formula & space group & method & remark & result \\
\hline
Pd$_{3}$Au$_{2}$Al$_{4}$ & C2/m, No. 12 & r2SCAN meta-GGA & - & gold electric field gradient (V$_{zz}$) -1.96 ×10²¹ V/m²; asymmetry parameter of the electric field gradient at Au 0.20; Au quadrupolar coupling magnitude 25.9 MHz; highest zero-field quadrupole resonance frequency of the Au nuclei 13.0 MHz \\
Si(111) [Fd-3m] on a ZrS$_{2}$(0001) [P-3m1] substrate & - & r2SCAN+rVV10 with HSE06 band edges & this method missed its lab check & CBO (Si relative to ZrS$_{2}$) 0.17 eV \\
Bi(0001) bonded to C(111) (diamond structure) & - & r2SCAN+rVV10 & - & film–substrate separation 3.16 Å \\
HfAu$_{4}$Al$_{3}$ & R-3m, No. 166 & r2SCAN meta-GGA & - & hafnium electric field gradient (V$_{zz}$) 1.22 ×10²¹ V/m²; Hf quadrupolar coupling magnitude 99.8 MHz; highest zero-field quadrupole resonance frequency of the Hf nuclei 21.4 MHz \\